{"compound": "wurtsalt ZnZrN2", "space_group": "P3m1", "method": "HSE06 hybrid DFT", "computed VBM–CBM gap [eV]": 3.21}
{"compound": "triclinic Ag4Al7", "space_group": "P1", "method": "r2SCAN meta-GGA", "elastic stiffness constant C24 [GPa]": 2.1, "elastic stiffness constant C25 [GPa]": 3.4, "elastic stiffness constant C26 [GPa]": 6.2, "elastic stiffness constant C34 [GPa]": -6.2, "elastic stiffness constant C35 [GPa]": -9.7, "elastic stiffness constant C36 [GPa]": 4.1}
{"compound": "hexagonal BaSr2In6O12", "space_group": "P-6", "method": "r2SCAN meta-GGA", "∂E_g/∂p [meV/GPa]": 41.5, "computed change in band gap per unit volumetric strain [eV]": -5.89, "computed direct-gap volume deformation potential a_V [eV]": -6.66, "bulk modulus −V(∂P/∂V) [GPa]": 142}
{"compound": "Y3Hf3CoTe2", "space_group": "P-62m", "method": "r2SCAN meta-GGA", "electric field gradient V_zz at Y [×10²¹ V/m²]": 6.84, "quadrupole asymmetry parameter for yttrium": 0.97, "electric field gradient V_zz at Hf [×10²¹ V/m²]": -14.6, "quadrupole asymmetry parameter for hafnium": 0.16, "modulus of the hafnium nuclear quadrupole coupling e²Qq/h [MHz]": 1194, "highest pure quadrupole resonance frequency of hafnium [MHz]": 255}